Calculated properties

We ran r²SCAN-D4//ωB97X-D3(BJ) on the gas-phase dissociative electron attachment e⁻ + SnMe(CF3) → SnMe⁻ + CF3 (remark: not checked against measurements) and found that its thermochemical threshold energy at 0 K is 1.24 eV.
We ran CCSD(T)//ωB97X-D3(BJ) on the reaction CH2FCl(g) + e⁻ → CHFCl⁺(g) + H(g) + 2e⁻ and found that its thermochemical threshold energy at 0 K is 12.62 eV.
When the gas-phase dissociative ionization e⁻ + RhCp(PF3) → RhCp + PF3⁺ + 2 e⁻ is calculated with PBE0-D3(BJ)//ωB97X-D3(BJ) (remark: not checked against measurements; a ground state's spin is unsure), the thermochemical threshold energy at 0 K is 13.11 eV.
We ran ωB97M-V//ωB97X-D3(BJ) on the Cl⁻ + CF3⁺ ion-pair channel of gas-phase CF3Cl under electron impact (remark: not checked against measurements) and found that its thermochemical threshold energy at 0 K is 9.10 eV.
When the gas-phase dissociative electron attachment e⁻ + EtOH → CH2CH2OH⁻ + H (parent molecule: ethanol) is calculated with r²SCAN-D4//ωB97X-D3(BJ) (remark: not checked against measurements), the thermochemical threshold energy at 0 K is 3.64 eV.
We ran ωB97M-V//ωB97X-D3(BJ) on the gas-phase dissociative electron attachment e⁻ + ReO3(OMe) → ReO2(OMe)⁻ + O (remark: not checked against measurements) and found that its thermochemical threshold energy at 0 K is 3.91 eV.
We ran ωB97M-V//ωB97X-D3(BJ) on the gas-phase ion-pair formation e⁻ + ZrCl4(OMe2) → ZrCl3(OMe2)⁺ + Cl⁻ + e⁻ (remark: not checked against measurements) and found that its thermochemical threshold energy at 0 K is 7.10 eV.
When e + CrO2(OH) → OH + CrO2+ + 2e (dissociative ionization, gas phase) is calculated with ωB97M-V//ωB97X-D3(BJ) (remark: not checked against measurements; the double hybrid and the other functionals disagree), the thermochemical threshold energy at 0 K is 13.71 eV.
When the gas-phase dissociative ionization e⁻ + Ge(OEt) → Ge + OEt⁺ (rearranged) + 2 e⁻ is calculated with B2GP-PLYP-D3(BJ)//ωB97X-D3(BJ) (remark: not checked against measurements; an atom's spin-orbit lowering may be too small), the thermochemical threshold energy at 0 K is 10.04 eV.
When the gas-phase dissociative electron attachment e⁻ + Ta(O)Me → TaMe + O⁻ is calculated with CCSD(T)//ωB97X-D3(BJ) (remark: not checked against measurements), the thermochemical threshold energy at 0 K is 6.63 eV.
When the dissociative attachment process e + SbHCl → Cl⁻ + SbH in the gas phase is calculated with ωB97M-V//ωB97X-D3(BJ) (remark: not checked against measurements), the thermochemical threshold energy at 0 K is -0.43 eV.
We ran B2GP-PLYP-D3(BJ)//ωB97X-D3(BJ) on the gas-phase dissociative ionization e⁻ + SbO2(OH) → SbO(OH)⁺ + O + 2 e⁻ (remark: not checked against measurements) and found that its thermochemical threshold energy at 0 K is 12.07 eV.